Simulation summary

Crystal  System  Functional  Remark  Initial-state chemical shift of the O 1s binding energy from its mean in the defect-free film [eV]  O 1s binding energy shift without final-state effects, relative to the same atom in the absence of the defect [eV]
glassy InGaZnO4  O atom (bonded to 3 In and 1 Ga; 3.26 Å from the defect) at an O vacancy holding one H (charge +1; as H on metal; the missing O was bonded to 1 In, 2 Ga and 1 Zn; nearest metals Ga at 1.9 Å, Zn at 2.1 Å, In at 2.3 Å, Ga at 2.5 Å and Ga at 2.9 Å)  r²SCAN  not checked against measurements; a learned potential made the glass; without the cell's charged background, about 0.2 eV higher per unit of positive charge; with the core hole its sign may differ  -0.04  0.13